Calculated properties

Compound; Symmetry; Case; Theory; Cell volume per atom [Å³ per atom]
orthorhombic La6Cu3Ni; No. 38; +1% uniaxial strain parallel to [010]; HSE12s+SOC; 28